First-principles data

Task: estimate the r2SCAN result for Ba<sub>2</sub>AuIn<sub>4</sub>Ge<sub>3</sub> (#115).
Answer: electrons per atom (filled shells, In 5p) 2.1, band centre from the Fermi level (filled shells, In 5p) -3.65 eV, electrons per atom (filled shells, Ge 4s) 1.5, band centre from the Fermi level (filled shells, Ge 4s) -8.48 eV, electrons per atom (filled shells, Ge 4p) 3.1 and band centre from the Fermi level (filled shells, Ge 4p) -3.03 eV

Task: estimate the r2SCAN result for TaFeCoNi (#47).
Answer: electrons per atom (filled shells, Ni 3d) 8.8 and band centre from the Fermi level (filled shells, Ni 3d) -2.59 eV

Task: estimate the r²SCAN+rVV10 result for TlScGeSe3 (P21/m).
Answer: electrons per atom (filled shells, Tl 6s) 1.9, band centre from the valence band top (filled shells, Tl 6s) -5.10 eV, electrons per atom (filled shells, Tl 6p) 0.9, electrons per atom (filled shells, Sc 3d) 1.6, electrons per atom (filled shells, Ge 4s) 1.6 and band centre from the valence band top (filled shells, Ge 4s) -7.74 eV

Q: What does r²SCAN+U give for infinite-layer NdNiO<sub>2</sub>?
A: The electrons per atom (filled shells, Nd 5d) is 1.4, the band centre from the Fermi level (filled shells, Nd 5d) is -4.88 eV, the electrons per atom (filled shells, Ni 3d) is 8.6, the band centre from the Fermi level (filled shells, Ni 3d) is -2.85 eV, the electrons per atom (filled shells, O 2p) is 5.0 and the band centre from the Fermi level (filled shells, O 2p) is -5.14 eV.